First-principles data

Crystal; Case; Theory; Remark; Result
a free-standing (111) film of 2 cation layers cut from cubic P-43m ZrO2; bare; r²SCAN+rVV10; "this method missed its lab check; the film left that phase as it relaxed, and what it became depends on the search"; percentage change from bulk in the separation of cation layers 1 and 2 (labelled from the surface inwards, mean of upper and lower faces) -3.2 %
isolated slab with 5 metal-atom layers built from bulk ferroelectric Pca21 Hf0.5Zr0.5O2 in the (111) orientation; polarized along c, alternating planes of hafnium and zirconium, ion pairs added at 1 per 45 Å², F⁻ on the positive face and H⁺ on the negative face; r²SCAN+rVV10; not checked against measurements; "relative change in interlayer spacing from the bulk value for cation layers 1 and 2 (layer 1 at the positive face of the polarisation) 0.2 %; relative change in interlayer spacing from the bulk value for cation layers 2 and 3 (layer 1 at the positive face of the polarisation) -0.2 %; relative change in interlayer spacing from the bulk value for cation layers 3 and 4 (layer 1 at the positive face of the polarisation) 0.1 %; relative change in interlayer spacing from the bulk value for cation layers 4 and 5 (layer 1 at the positive face of the polarisation) -0.4 %"